- Fe2SeS, freestanding sheet: PET-OMat-S (machine-learned potential) (remark: doubtful: the cell and its end members may not have kept one structure) alloy formation energy referenced to the corresponding FeS and FeSe sheets -1.501 meV atom⁻¹
- Fe4Se3S, freestanding sheet: DFT (LDA) (remark: doubtful: the cell and its end members may not have kept one structure) alloy formation energy referenced to the corresponding FeS and FeSe sheets -4.115 meV atom⁻¹